Calculated properties

Compound & Case & Theory & Remark & Result \\
\hline
O-atom transfer RhCl₃(g) + N₂O(g) → RhOCl₃(g) + N₂(g) & - & transition-state theory with Eckart tunneling on ωB97M-V//ωB97X-D3(BJ) & this method missed its lab check on rates; a ground state's spin is unsure & log10 of the reaction probability per collision (100 °C, high-pressure limit) -18.3; log10 of the reaction probability per collision (200 °C, high-pressure limit) -15.1; log10 of the reaction probability per collision (300 °C, high-pressure limit) -13.1; log10 of the reaction probability per collision (400 °C, high-pressure limit) -11.6 \\
pristine Ru(0001) & reaction [C2H3O2]* + TiCl4 → Cl* + [C2H3O2]TiCl3* at a full inhibitor layer of acetic acid (bound by AcOH → C2H3O2* + ½ H2; 7.6 per nm²), 1.57 nm² cell, gas at 10 Pa & transition-state theory on rev-vdW-DF2//r2SCAN+rVV10 & not checked against measurements; with estimated vibrations & log10 of the reaction probability per collision (250 °C) -19.3 \\
gas-phase reaction WCl5 + HOSiH2OSiH2OH → W(OSiH2OSiH2OH)Cl4 + HCl & second reactant: a molecular model of a pair of neighbouring silanols; surface modeled: silica & transition-state theory with Eckart tunneling on ωB97M-V//ωB97X-D3(BJ) & not checked against measurements; a proton relay through the neighboring OH wasn't searched, and can be far lower; overstated, as the saddle lies below the reactants; strong spin-orbit coupling is left out & log10 of the reaction probability per collision (100 °C, high-pressure limit) -4.2; log10 of the reaction probability per collision (200 °C, high-pressure limit) -4.7; log10 of the reaction probability per collision (300 °C, high-pressure limit) -5.0; log10 of the reaction probability per collision (400 °C, high-pressure limit) -5.2 \\
gas-phase ligand exchange via proton transfer TaF₅ + HN(CH₃)₂ → Ta(N(CH₃)₂)F₄ + HF & - & transition-state theory with Eckart tunneling on ωB97M-V//ωB97X-D3(BJ) & this method missed its lab check on rates; the pair may be trapped as a complex & log10 of the reaction probability per collision (100 °C, high-pressure limit) -10.1; log10 of the reaction probability per collision (200 °C, high-pressure limit) -8.9; log10 of the reaction probability per collision (300 °C, high-pressure limit) -8.0; log10 of the reaction probability per collision (400 °C, high-pressure limit) -7.4 \\
formation of Ta(N(CH₃)₂)Br₄ and SiH₃Br from TaBr₅ and SiH₃N(CH₃)₂ by gas-phase ligand exchange & - & transition-state theory with Eckart tunneling on ωB97M-V//ωB97X-D3(BJ) & not checked against measurements & log10 of the reaction probability per collision (100 °C, high-pressure limit) -9.6; log10 of the reaction probability per collision (200 °C, high-pressure limit) -9.1; log10 of the reaction probability per collision (300 °C, high-pressure limit) -8.7; log10 of the reaction probability per collision (400 °C, high-pressure limit) -8.4 \\
gas-phase reaction Ti(N(CH3)2)4 + cyclo[NHSiH2NHSiH2] → Ti(cyclo[NSiH2NHSiH2])(N(CH3)2)3 + HN(CH3)2 & second reactant: a molecular model of a silazane ring of two Si; surface modeled: silicon nitride & transition-state theory with Eckart tunneling on ωB97M-V//ωB97X-D3(BJ) & not checked against measurements; a structure keeps a stray imaginary mode & log10 of the reaction probability per collision (100 °C, high-pressure limit) -11.3; log10 of the reaction probability per collision (200 °C, high-pressure limit) -10.3; log10 of the reaction probability per collision (300 °C, high-pressure limit) -9.7; log10 of the reaction probability per collision (400 °C, high-pressure limit) -9.2 \\
bare Mo(110) & reaction Mo(C6H6)2 → C12H11Mo* + H* (by C-H scission) at a full inhibitor layer of acetic acid (bound by AcOH → C2H3O* + O* + ½ H2; 3.9 per nm²), 1.54 nm² cell, gas at 10 Pa & transition-state theory on rev-vdW-DF2//r2SCAN+rVV10 & not checked against measurements; a structure isn't fully relaxed; the top may be a constrained point on the way into the layer; with estimated vibrations & log10 of the reaction probability per collision (250 °C) -17.7 \\
TiN(100) (clean surface) & reaction [C6H13S]* + Ru(tmm)(CO)3 → [C6H13S]Ru(tmm)(CO)2* + CO (Ru(tmm)(CO)3 = tricarbonyl(trimethylenemethane)ruthenium) at a full inhibitor layer of hexanethiol (bound by HexSH → C6H13S* + ½ H2; 5.6 per nm²), 1.78 nm² cell, gas at 10 Pa & transition-state theory on rev-vdW-DF2//r2SCAN+rVV10 & not checked against measurements; from a constrained structure, not a true saddle; with estimated vibrations & log10 of the reaction probability per collision (250 °C) -71.2 \\
amorphous TiO₂ with 4.1 OH/nm² & reaction O-H* + Hf(OtBu)4 → O-Hf(OtBu)3* + tBuOH (Hf(OtBu)4 = tetrakis(tert-butoxo)hafnium), 1.46 nm² cell, gas at 10 Pa & transition-state theory on HSE06-D3(BJ)//r2SCAN+rVV10 & r2SCAN+rVV10 missed its lab check on sticking probabilities; an upper limit; no saddle was found; one patch of a glass that a learned potential made; the path is probably at a poor site & log10 of the reaction probability per collision (250 °C) 0.0 \\
gas-phase abstraction from SnCl₄ by SiH₃ to form SnCl₃ and SiH₃Cl & - & transition-state theory with Eckart tunneling on ωB97M-V//ωB97X-D3(BJ) & overstated, as the saddle lies below the reactants & log10 of the reaction probability per collision (100 °C, high-pressure limit) -4.7; log10 of the reaction probability per collision (200 °C, high-pressure limit) -4.5; log10 of the reaction probability per collision (300 °C, high-pressure limit) -4.3; log10 of the reaction probability per collision (400 °C, high-pressure limit) -4.2 \\
gas-phase silylation Rh(acac)3 + SiH4 → Rh(SiH3)(acac)2 + Hacac & Hacac: acetylacetone (enol), acac: acetylacetonate & transition-state theory with Eckart tunneling on ωB97M-V//ωB97X-D3(BJ) & not checked against measurements; part of the path wasn't followed, so the barrier may be higher & log10 of the reaction probability per collision (100 °C, high-pressure limit) -20.8; log10 of the reaction probability per collision (200 °C, high-pressure limit) -17.2; log10 of the reaction probability per collision (300 °C, high-pressure limit) -14.7; log10 of the reaction probability per collision (400 °C, high-pressure limit) -13.0 \\
methylated amorphous SiO₂ with 2.8 × 10¹⁴ Si-CH₃/cm² and 1.4 × 10¹⁴ OH/cm² (SiOCH model) & reaction [C4H9O3P]H* + HfCl4 → [C4H9O3P]HfCl3* + HCl at a full inhibitor layer of butylphosphonic acid (bound by BuPO3H2 + OH* → PC4H10O3* + H2O; 0.7 per nm²), 1.45 nm² cell, gas at 10 Pa & transition-state theory on ωB97M-V//r2SCAN+rVV10 & not checked against measurements; no saddle was found; one patch of a glass that a learned potential made; the products lie above the transition state; the slab may have a lower form; with estimated vibrations & log10 of the reaction probability per collision (250 °C) 0.0 \\
vapor-phase conversion of MoF₆ and Al(C₂H₅)₃ into Mo(C₂H₅)F₅ and Al(C₂H₅)₂F by exchange of ligands & - & transition-state theory with Eckart tunneling on ωB97M-V//ωB97X-D3(BJ) & not checked against measurements & log10 of the reaction probability per collision (100 °C, high-pressure limit) -7.1; log10 of the reaction probability per collision (200 °C, high-pressure limit) -6.8; log10 of the reaction probability per collision (300 °C, high-pressure limit) -6.6; log10 of the reaction probability per collision (400 °C, high-pressure limit) -6.4 \\
gas-phase abstraction Pt(CH3)2(cod) + OH → Pt(cyclo[CH2CH2CHCHCH2CHCHCH])(CH3)2 + H2O & cod: 1,5-cyclooctadiene & transition-state theory with Eckart tunneling on ωB97M-V//ωB97X-D3(BJ) & not checked against measurements; overstated, as the saddle lies below the reactants & log10 of the reaction probability per collision (100 °C, high-pressure limit) -2.0; log10 of the reaction probability per collision (200 °C, high-pressure limit) -2.4; log10 of the reaction probability per collision (300 °C, high-pressure limit) -2.7; log10 of the reaction probability per collision (400 °C, high-pressure limit) -2.8 \\
gas-phase reaction HfCpCl3 + cyclo[OSiH2OSiH2OSiH2OSiH2] → Hf(OSiH2OSiH2OSiH2OSiH2Cl)CpCl2 & second reactant: a molecular model of a siloxane ring of four Si; surface modeled: silica & transition-state theory with Eckart tunneling on ωB97M-V//ωB97X-D3(BJ) & not checked against measurements; part of the path wasn't followed, so the barrier may be higher & log10 of the reaction probability per collision (100 °C, high-pressure limit) -15.8; log10 of the reaction probability per collision (200 °C, high-pressure limit) -14.1; log10 of the reaction probability per collision (300 °C, high-pressure limit) -12.9; log10 of the reaction probability per collision (400 °C, high-pressure limit) -12.1 \\
vapor-phase conversion of MoO₂Cl₂ and AlH₃ into MoH(O)₂Cl and AlH₂Cl by exchange of ligands & - & transition-state theory with Eckart tunneling on ωB97M-V//ωB97X-D3(BJ) & not checked against measurements; in ωB97M-V at 300 °C it's limited by collisions, so only an upper bound; overstated, as the saddle lies below the reactants & log10 of the reaction probability per collision (100 °C, high-pressure limit) 0.0; log10 of the reaction probability per collision (200 °C, high-pressure limit) 0.0; log10 of the reaction probability per collision (300 °C, high-pressure limit) -0.1; log10 of the reaction probability per collision (400 °C, high-pressure limit) -0.3 \\
gas-phase protolysis MoH2Cp2 + HI → MoHCp2I + H2 & - & transition-state theory with Eckart tunneling on ωB97M-V//ωB97X-D3(BJ) & this method missed its lab check on rates & log10 of the reaction probability per collision (100 °C, high-pressure limit) -13.9; log10 of the reaction probability per collision (200 °C, high-pressure limit) -11.7; log10 of the reaction probability per collision (300 °C, high-pressure limit) -10.2; log10 of the reaction probability per collision (400 °C, high-pressure limit) -9.2 \\
pristine W(110) & reaction Hf(NO3)4 → HfN4O12* (with its ring open) at a full inhibitor layer of bis(dimethylamino)dimethylsilane (bound by SiMe2(NMe2)2 → SiC4H12N* + C2H6N*; 1.3 per nm²), 1.48 nm² cell, gas at 10 Pa & transition-state theory on rev-vdW-DF2//r2SCAN+rVV10 & not checked against measurements; with estimated vibrations & log10 of the reaction probability per collision (250 °C) 0.0 \\
oxidative addition PtCl₂(CO)₂(g) + H₂O(g) → PtH(OH)Cl₂(CO)₂(g) & - & transition-state theory with Eckart tunneling on ωB97M-V//ωB97X-D3(BJ) & this method missed its lab check on rates; may be far slower at low pressure & log10 of the reaction probability per collision (100 °C, high-pressure limit) -41.5; log10 of the reaction probability per collision (200 °C, high-pressure limit) -33.7; log10 of the reaction probability per collision (300 °C, high-pressure limit) -28.6; log10 of the reaction probability per collision (400 °C, high-pressure limit) -24.9 \\
clean (010) surface of orthorhombic NiSi (Pnma, b < a and b < c) & reaction MoCl5 → MoCl4* + Cl*, 1.13 nm² cell, gas at 10 Pa & transition-state theory on rev-vdW-DF2//r2SCAN+rVV10 & this method missed its lab check on sticking probabilities; an upper limit; no saddle was found; the slab has a lower form & log10 of the reaction probability per collision (250 °C) 0.0 \\
the gas-phase abstraction SiH2I2 + H → SiH2I + HI & - & transition-state theory with Eckart tunneling on ωB97M-V//ωB97X-D3(BJ) & - & log10 of the reaction probability per collision (100 °C, high-pressure limit) -5.4; log10 of the reaction probability per collision (200 °C, high-pressure limit) -4.6; log10 of the reaction probability per collision (300 °C, high-pressure limit) -4.1; log10 of the reaction probability per collision (400 °C, high-pressure limit) -3.7 \\
amorphous Ta₂O₅ with 4.7 OH/nm² & reaction O-H* + Ru(EtCp)2 → O-Ru(EtCp)* + EtCpH (Ru(EtCp)2 = bis(ethylcyclopentadienyl)ruthenium) at a full inhibitor layer of bis(dimethylamino)dimethylsilane (bound by SiMe2(NMe2)2 + H* → SiC4H12N* + C2H7N; 3.1 per nm²), less one molecule per cell,, 1.27 nm² cell, gas at 10 Pa & transition-state theory on HSE06-D3(BJ)//r2SCAN+rVV10 & not checked against measurements; no saddle was found; one patch of a glass that a learned potential made; the products lie above the transition state; the slab has a lower form; with estimated vibrations & log10 of the reaction probability per collision (250 °C) -18.6 \\
gas-phase reaction MoCl5 + SiH3NHSiH3 → Mo(N(SiH3)2)Cl4 + HCl & second reactant: a molecular model of an imide bridge; surface modeled: silicon nitride & transition-state theory with Eckart tunneling on ωB97M-V//ωB97X-D3(BJ) (ωB97X-V for some structures) & not checked against measurements & log10 of the reaction probability per collision (100 °C, high-pressure limit) -11.5; log10 of the reaction probability per collision (200 °C, high-pressure limit) -10.5; log10 of the reaction probability per collision (300 °C, high-pressure limit) -9.8; log10 of the reaction probability per collision (400 °C, high-pressure limit) -9.2 \\
gas-phase reaction Mo(cyclo[CH2CHCHCHCHCHCH])(CO)2 + HOSiH2OSiH2OH → MoH(cyclo[CH2CHCHCHCHCHCH])(OSiH2OSiH2OH)(CO)2 & second reactant: a molecular model of a pair of neighbouring silanols; surface modeled: silica & transition-state theory with Eckart tunneling on ωB97M-V//ωB97X-D3(BJ) & not checked against measurements; a proton relay through the neighboring OH wasn't searched, and can be far lower; overstated, as the saddle lies below the reactants & log10 of the reaction probability per collision (100 °C, high-pressure limit) -6.3; log10 of the reaction probability per collision (200 °C, high-pressure limit) -6.5; log10 of the reaction probability per collision (300 °C, high-pressure limit) -6.7; log10 of the reaction probability per collision (400 °C, high-pressure limit) -6.8 \\